Calculated properties

| Compound | Space group | Case | Functional | Remark | Result |
|---|---|---|---|---|---|
| reaction Ir(C2H4)2(acac)* → Ir(CH3C(O)CC(CH3)O)(C2H4)2* + H* on Ir(211) precovered with 7.7 CO per nm² | - | 1.82 nm² cell, acac: acetylacetonate | RPBE//rev-vdW-DF2 | the reactant is unbound in this method, so this means little | barrier height from the adsorbed reactant to the transition state 1.42 eV |
| AlPt | P2₁3 | freestanding 0.73-nm-thick (100)-oriented thin film, 6 atomic planes, top and bottom both Al/Pt-terminated, each 0.92 Å from the next Al/Pt layer inward as cut, ordered overlayer of 4.2 N adatoms per nm² on the upper surface | RPBE on rescaled r²SCAN geometries | this method missed its lab check on elements' work functions | average work function of the top and bottom surfaces 4.84 eV |
| clean C54-TiSi₂(001) | - | C atom (bonded to 3 H and N; C-N 1.43 Å) of intact adsorbed W(NtBu)2(NMe2)2, adsorbed at a surface density of 0.64 × 10¹⁴ per cm² | PBEsol ΔSCF on r²SCAN+rVV10 geometries | its lab check passed, but had no case like this; the thin slab distorts; the surface is metastable, as it has a lower form; partly dissociated, with a bond stretched by over 18%; a bond of the surface opens | EB(C 1s) (EF = 0, calibrated to one experimental line) 285.53 eV |
| C | Fd-3m | Be on C's site next to N on C's site, charge +1, spin 1, about C3v symmetry, nucleus: C with 4 C at 1.53 to 1.55 Å, 2.42 Å from the atom with the most spin, mean of 3 alike | DD-PBE0 on HSE06 geometries | - | isotropic ¹³C hyperfine coupling constant 5.40 MHz; anisotropic ¹³C HFC A_aniso (A∥ = A_iso + 2A_aniso) 2.16 MHz; net spin within the atom's Voronoi cell 0.030 electrons |
| the gas-phase dissociation MnCp(CO)(OH2)⁻ (in loosely held pieces) → MnCp(CO)⁻ + H2O | - | - | ωB97M-V//ωB97X-D3(BJ) | not checked against measurements; spin-contaminated | 0 K dissociation energy 0.48 eV |
| (OH + H)/Ge(100)-(2×1) (one pair per dimer, all OH on one side of the row) | - | Ti atom (in C9H21O3Ti; bonded to 3 O, and to O of the surface) of the adsorbed product of the step O-H* + Ti(OiPr)4 → O-Ti(OiPr)3* + iPrOH, adsorbed at a surface density of 0.78 × 10¹⁴ per cm² | r²SCAN ΔSCF on r²SCAN+rVV10 geometries | its lab check passed, but had no case like this; its calibration, in a metal, may not carry over; the product may have lower forms; less sure, as electrons probably drifted into a level that the hole pulls down; less sure for a transition metal in a compound | BE(Ti 2p3/2) relative to E_vac of the surface prior to adsorption (single-line experimental calibration) 461.50 eV |
| HfC (hafnium(IV) carbide) | Fm-3m | Co diffusion via vacancies, replacing carbon, with a carbon-site vacancy as its partner | PBEsol on r²SCAN geometries | not checked against measurements | Eb(solute–vacancy), with Eb > 0 for attraction 0.10 eV |
| rutile tin(IV) oxide | P4₂/mnm | Al-In pair (AlSn–InSn), lowest-energy configuration for each charge state | DD-r²SCAN | the pair may not be bound; not checked against measurements | (−/2−) double acceptor level above the valence band 2.10 eV; pressure coefficient of the (-1/-2) charge transition level with respect to the valence band edge 1 meV/GPa; pressure coefficient of EC − ε(-1/-2) 53 meV/GPa |
| GaN (gallium mononitride) | - | Ca-Ge pair (CaGa–GeGa), charge +1, spin 1/2, about C1 symmetry, nucleus: Ga with 4 N at 1.92 to 1.98 Å, 1.98 Å from the atom with the most spin | r²SCAN on HSE06 geometries | - | ⁶⁹Ga quadrupolar coupling constant CQ 22.7 MHz; net spin within the atom's Voronoi cell -0.006 electrons |
| alpha-cristobalite SiO₂ (101) surface carrying 4.9 × 10¹⁴ single silanols/cm² | - | band of the C-C stretch of CH3 bonded to C (mixed with the N-C stretch of CH3 bonded to N; the higher in wavenumber of 2 such; 3 modes per cell) at the reacting site after the step O-H* + Hf(NEtMe)4 → O-Hf(NEtMe)3* + HNEtMe, slab model with a cell area of 1.6 nm² | r²SCAN+rVV10 | the product may have lower forms | average bond length for the stretching mode 1.521 angstrom; k∥ (Cartesian, interatomic, along the bond) 18.3 eV/Å²; contribution of the assigned motion to the band 30 % |
| 1T-HfS₂ (monolayer, free-standing), defect: Si adatom | - | - | dielectric-dependent range-separated hybrid r²SCAN | such values missed their lab check | (0/−) acceptor level above the valence band 2.87 eV; (0/−) acceptor level below the conduction band 0.19 eV; vacuum-referenced (0/-1) charge transition level -4.63 eV |
| MgO (magnesium monoxide) | - | Ti-vacancy pair (TiMg–VO), charge +1, spin 1/2, about C2v symmetry, nucleus: O with 1 Ti at 2.01 Å and 5 Mg at 2.14 to 2.22 Å, 2.01 Å from the atom with the most spin, mean of 2 alike | HSE06 | - | ¹⁷O A_iso 3.21 MHz; ¹⁷O anisotropic HFCC A_aniso (A∥ = A_iso + 2A_aniso) -0.43 MHz; ¹⁷O nuclear quadrupole coupling e²Qq/h -0.42 MHz; asymmetry parameter of the electric-field-gradient (EFG) tensor 0.15; net spin within the atom's Voronoi cell -0.006 electrons; Ns↑ − Ns↓ in the atom's PAW sphere -0.001 electrons |